r2SCAN predicts that the lanthanum manganese nitride La2MnN3 [Immm, no. 71] has a mean electron mass of 0.93 electron masses.
r2SCAN gives LaScGe2O7 [C2] a mean electron mass of 0.52 electron masses.
r2SCAN+rVV10 predicts that the thallium indium protactinium chloride TlInPaCl6 [P-31c, no. 163] has a mean electron mass of 32.00 electron masses.
r2SCAN+U gives the manganese tantalum niobium oxide MnTaNbO6 [P4_2nm, no. 102] a mean electron mass of 1.90 electron masses.
r2SCAN+U gives CsUAs2O8 [P-3m1, no. 164] a mean electron mass of 3.10 electron masses.
r2SCAN+rVV10 gives Sr8ON4 [F-43m, no. 216] a mean electron mass of 0.83 electron masses.
r2SCAN predicts that LaCuSe2 [P21/c] has a mean electron mass of 0.49 electron masses.
r2SCAN predicts that the barium gallium tantalum oxide Ba2GaTaO6 [Fm-3m, no. 225] has a mean electron mass of 1.60 electron masses.
r2SCAN+U+rVV10 gives the francium manganese chloride Fr2MnCl5 [I4mm, no. 107] a mean electron mass of 3.90 electron masses.
r2SCAN gives K2ZrF6 (potassium hexafluorozirconate) [C2/c, no. 15] a mean electron mass of 8.80 electron masses.
r2SCAN+rVV10 predicts that C10H22N4O10 [C2, no. 5] has a mean electron mass of 9.50 electron masses.
r2SCAN predicts that Sc2BaSi3O10 [P2_1/m, no. 11] has a mean electron mass of 17.00 electron masses.
r2SCAN+U+rVV10 gives K2MnVBr6 [P21/c] a mean electron mass of 1.10 electron masses.
r2SCAN gives the calcium bismuth oxide Ca4Bi6O13 [Amm2, no. 38] a mean electron mass of 0.39 electron masses.
r2SCAN gives Sr2RhTeO6 [C2/m] a mean electron mass of 20.00 electron masses.
r2SCAN predicts that Ba2RhO5 [Pnma] has a mean electron mass of 12.00 electron masses.
r2SCAN+rVV10 gives Na2ErYTe4 [P2/m] a mean electron mass of 0.48 electron masses.
r2SCAN+rVV10 predicts that the radium bismuth iodide Ra2BiI [R-3m, no. 166] has a mean electron mass of 0.41 electron masses.
r2SCAN+rVV10 predicts that the calcium tin selenide Ca3SnSe4 [Cmmm, no. 65] has a mean electron mass of 0.45 electron masses.
r2SCAN+rVV10 gives Ba4RbSb3O [I4/mcm, no. 140] a mean electron mass of 0.95 electron masses.
r2SCAN predicts that PuTaO6 [C2/m] has a mean electron mass of 1.50 electron masses.
r2SCAN+rVV10 gives RhSeF [P3m1, no. 156] a mean electron mass of 1.10 electron masses.
r2SCAN gives Li6AsS5I [Cc] a mean electron mass of 0.35 electron masses.
r2SCAN predicts that NaH2PO4·H2O [Pna21] has a mean electron mass of 0.54 electron masses.
r2SCAN+U predicts that monoclinic Co2Na2TeO6 has a mean electron mass of 0.53 electron masses.
r2SCAN+rVV10 predicts that Ba2BeP2 [Ibam] has a mean electron mass of 0.37 electron masses.
r2SCAN predicts that Mg3AsN [R-3c] has a mean electron mass of 0.33 electron masses.
r2SCAN gives Ca4GeN4 [P21/c] a mean electron mass of 0.41 electron masses.
r2SCAN+rVV10 predicts that TiP2Se6 [R3] has a mean electron mass of 2.90 electron masses.
r2SCAN gives KBeAcF6 [P21/m] a mean electron mass of 0.55 electron masses.
r2SCAN gives MgGaRhO4 [P4122] a mean electron mass of 1.20 electron masses.
r2SCAN predicts that YRb3Sb2O6 [P-3m1, no. 164] has a mean electron mass of 0.96 electron masses.